derived from HSE06, and from the study of self-trapping (r²SCAN, with the carrier's self-interaction removed), with any spin-orbit correction run on Tl2GeF6 [P-3m1] finished: calculated band gap, with any spin-orbit shift, less the depth of the self-trapped hole's level = 2.53 eV
derived from HSE06, and from the study of self-trapping (r²SCAN+rVV10, with the carrier's self-interaction removed), with any spin-orbit correction run on Cs₂LiSbBr₆ [Fm-3m, cubic] finished: calculated band gap, with any spin-orbit shift, less the depth of the self-trapped hole's level = 1.65 eV
derived from HSE06, and from the study of self-trapping (r²SCAN, with the carrier's self-interaction removed), with any spin-orbit correction run on Mg₅TeSe₄ [I-4m2, tetragonal] finished: calculated band gap, with any spin-orbit shift, less the depth of the self-trapped hole's level = 2.00 eV
derived from HSE06, and from the study of self-trapping (r²SCAN, with the carrier's self-interaction removed), with any spin-orbit correction run on Li2Ti4O9 [P-3c1] finished: calculated band gap, with any spin-orbit shift, less the depth of the self-trapped hole's level = 2.99 eV
derived from HSE06, and from the study of self-trapping (r²SCAN, with the carrier's self-interaction removed), with any spin-orbit correction run on DyTaO4 [P2/c] (remark: 4f levels left out) finished: calculated band gap, with any spin-orbit shift, less the depth of the self-trapped hole's level = 3.80 eV
derived from HSE06, and from the study of self-trapping (r²SCAN, with the carrier's self-interaction removed), with any spin-orbit correction run on Mg2TiO4 [P4322] finished: calculated band gap, with any spin-orbit shift, less the depth of the self-trapped hole's level = 2.99 eV
derived from HSE06, and from the study of self-trapping (r²SCAN+rVV10, with the carrier's self-interaction removed), with any spin-orbit correction run on orthorhombic magnesium silicon nitride [Pna2₁, orthorhombic] finished: calculated band gap, with any spin-orbit shift, less the depth of the self-trapped hole's level = 4.88 eV
derived from HSE06, and from the study of self-trapping (r²SCAN, with the carrier's self-interaction removed), with any spin-orbit correction run on Mg₂SeS [P-4m2, tetragonal] finished: calculated band gap, with any spin-orbit shift, less the depth of the self-trapped hole's level = 2.90 eV
derived from HSE06, and from the study of self-trapping (r²SCAN+rVV10, with the carrier's self-interaction removed), with any spin-orbit correction run on NbV₃O₁₀ [P-4m2, tetragonal] finished: calculated band gap, with any spin-orbit shift, less the depth of the self-trapped hole's level = 1.28 eV
derived from HSE06, and from the study of self-trapping (r²SCAN, with the carrier's self-interaction removed), with any spin-orbit correction run on NaLi₂AsO₄ [Pmn2₁, orthorhombic] finished: calculated band gap, with any spin-orbit shift, less the depth of the self-trapped hole's level = 3.76 eV
derived from HSE06, and from the study of self-trapping (r²SCAN, with the carrier's self-interaction removed), with any spin-orbit correction run on TiSnO₄ [P-42₁m, tetragonal] finished: calculated band gap, with any spin-orbit shift, less the depth of the self-trapped hole's level = 2.25 eV
derived from HSE06, and from the study of self-trapping (r²SCAN, with the carrier's self-interaction removed), with any spin-orbit correction run on La2B4O9 [P-1] finished: calculated band gap, with any spin-orbit shift, less the depth of the self-trapped hole's level = 4.72 eV
derived from HSE06, and from the study of self-trapping (r²SCAN, with the carrier's self-interaction removed), with any spin-orbit correction run on CsPbPS4 [Pnma] finished: calculated band gap, with any spin-orbit shift, less the depth of the self-trapped hole's level = 1.58 eV
derived from HSE06, and from the study of self-trapping (r²SCAN, with the carrier's self-interaction removed), with any spin-orbit correction run on BaMg2O3 [Cmc21] finished: calculated band gap, with any spin-orbit shift, less the depth of the self-trapped hole's level = 3.55 eV
derived from HSE06, and from the study of self-trapping (r²SCAN+rVV10, with the carrier's self-interaction removed), with any spin-orbit correction run on barium thiosilicate (Ba₂SiS₄) [P2₁/m, monoclinic] finished: calculated band gap, with any spin-orbit shift, less the depth of the self-trapped hole's level = 3.04 eV
derived from HSE06, and from the study of self-trapping (r²SCAN, with the carrier's self-interaction removed), with any spin-orbit correction run on clinopyroxene magnesium metagermanate finished: calculated band gap, with any spin-orbit shift, less the depth of the self-trapped hole's level = 2.59 eV
derived from HSE06, and from the study of self-trapping (r²SCAN, with the carrier's self-interaction removed), with any spin-orbit correction run on rubidium carbodiimide (Rb₂CN₂) [C2/m, monoclinic] finished: calculated band gap, with any spin-orbit shift, less the depth of the self-trapped hole's level = 3.02 eV
derived from HSE06, and from the study of self-trapping (r²SCAN+rVV10, with the carrier's self-interaction removed), with any spin-orbit correction run on Zn(N3)2 [P21/c] finished: calculated band gap, with any spin-orbit shift, less the depth of the self-trapped hole's level = 2.71 eV
derived from HSE06, and from the study of self-trapping (r²SCAN+rVV10, with the carrier's self-interaction removed), with any spin-orbit correction run on calcite-type scandium borate [R-3c, rhombohedral] finished: calculated band gap, with any spin-orbit shift, less the depth of the self-trapped hole's level = 4.43 eV
derived from HSE06, and from the study of self-trapping (r²SCAN, with the carrier's self-interaction removed), with any spin-orbit correction run on K₂ZnGeH(SH)S₃ [P-1, triclinic] finished: calculated band gap, with any spin-orbit shift, less the depth of the self-trapped hole's level = 2.49 eV
derived from HSE06, and from the study of self-trapping (r²SCAN+rVV10, with the carrier's self-interaction removed), with any spin-orbit correction run on PN₉S [P2₁/c, monoclinic] finished: calculated band gap, with any spin-orbit shift, less the depth of the self-trapped hole's level = 2.86 eV
derived from HSE06, and from the study of self-trapping (r²SCAN+rVV10, with the carrier's self-interaction removed), with any spin-orbit correction run on norsethite barium magnesium carbonate [R-3c, rhombohedral] finished: calculated band gap, with any spin-orbit shift, less the depth of the self-trapped hole's level = 4.20 eV
derived from HSE06, and from the study of self-trapping (r²SCAN, with the carrier's self-interaction removed), with any spin-orbit correction run on Mg2V2O7 [P-1] finished: calculated band gap, with any spin-orbit shift, less the depth of the self-trapped hole's level = 2.42 eV
derived from HSE06, and from the study of self-trapping (r²SCAN, with the carrier's self-interaction removed), with any spin-orbit correction run on AgGa₅Se₄S₄ [P-42m, tetragonal] finished: calculated band gap, with any spin-orbit shift, less the depth of the self-trapped hole's level = 1.30 eV
derived from HSE06, and from the study of self-trapping (r²SCAN+rVV10, with the carrier's self-interaction removed), with any spin-orbit correction run on zinc molybdate (ZnMoO₄) [P2/c, monoclinic] finished: calculated band gap, with any spin-orbit shift, less the depth of the self-trapped hole's level = 2.17 eV
derived from HSE06, and from the study of self-trapping (r²SCAN+rVV10, with the carrier's self-interaction removed), with any spin-orbit correction run on bismuth magnesium titanate (Bi₂MgTiO₆) [Pc, monoclinic] finished: calculated band gap, with any spin-orbit shift, less the depth of the self-trapped hole's level = 2.40 eV
derived from HSE06, and from the study of self-trapping (r²SCAN, with the carrier's self-interaction removed), with any spin-orbit correction run on TmYO₂(O₂) [Cm, monoclinic] (remark: 4f levels left out) finished: calculated band gap, with any spin-orbit shift, less the depth of the self-trapped hole's level = 3.78 eV
derived from HSE06, and from the study of self-trapping (r²SCAN, with the carrier's self-interaction removed), with any spin-orbit correction run on BaGe(AsO₄)₂ [C2/m, monoclinic] finished: calculated band gap, with any spin-orbit shift, less the depth of the self-trapped hole's level = 2.97 eV
derived from HSE06, and from the study of self-trapping (r²SCAN, with the carrier's self-interaction removed), with any spin-orbit correction run on Cs₂Zn₃S₄ [Ibam, orthorhombic] finished: calculated band gap, with any spin-orbit shift, less the depth of the self-trapped hole's level = 3.01 eV
derived from HSE06, and from the study of self-trapping (r²SCAN, with the carrier's self-interaction removed), with any spin-orbit correction run on Ge2SiO6 [Ibam] finished: calculated band gap, with any spin-orbit shift, less the depth of the self-trapped hole's level = 3.71 eV
derived from HSE06, and from the study of self-trapping (r²SCAN, with the carrier's self-interaction removed), with any spin-orbit correction run on Sr2GeO4 [I4/mmm] finished: calculated band gap, with any spin-orbit shift, less the depth of the self-trapped hole's level = 3.12 eV
derived from HSE06, and from the study of self-trapping (r²SCAN, with the carrier's self-interaction removed), with any spin-orbit correction run on Sr₃Ga₂O₆ [I4/mmm, tetragonal] finished: calculated band gap, with any spin-orbit shift, less the depth of the self-trapped hole's level = 2.03 eV